Calculated properties

HSE gives TiPt (space group R-3m) a density of states within about 0.2 eV of the Fermi level of 0.799 states/eV per atom and a mean Fermi velocity of 4.996 10⁵ m/s.

r²SCAN predicts that FeCoPtPd (space group Pmmm) has a density of states within about 0.2 eV of the Fermi level of 0.429 states/eV per atom, a mean Fermi velocity of 5.101 10⁵ m/s, a spin polarisation near the Fermi level of -30.24 % and a largest spin moment on one atom of 3.280 μB.

GGA-PBEsol gives PtBi (space group P6_3/mmc) (cell parameters taken from PtSb) a density of states within about 0.2 eV of the Fermi level of 0.439 states/eV per atom, a shear modulus (Hill average) of 35.98 GPa, a Young's modulus (Hill average) of 101.5 GPa, an elastic constant C11 of 220.5 GPa, an elastic constant C12 of 186.7 GPa and an elastic constant C13 of 154.2 GPa.

LDA predicts that AuCu4Ag2In2 (space group C2/m) has a density of states within about 0.2 eV of the Fermi level of 0.275 states/eV per atom.